Calculated properties

## Ta3Nb3C2B4 in P-3m1
DFT-LDA results
DOS within ~0.4 eV of E_F: 0.321 states/eV per atom

## ZrTa2C3 in C2/m
r²SCAN results
DOS within ~0.4 eV of E_F: 0.269 states/eV per atom
ΔE relative to the P21/m configuration: 0.484 meV per atom

## Zr2Sn2SSe7 in Cm, ε_biax = -1.5% in the (100) plane
DFT-LDA results
remark: doubtful
DOS within ~0.4 eV of E_F: 0.253 states/eV per atom

## TiTaO4 in P-42_1m, -2.25% (001) biaxial strain, out-of-plane dimension fixed
DFT-LDA results
DOS within ~0.4 eV of E_F: 0.537 states/eV per atom
spin polarisation near the Fermi level: 36.94 %
highest spin moment of any atom: 0.592 Bohr magnetons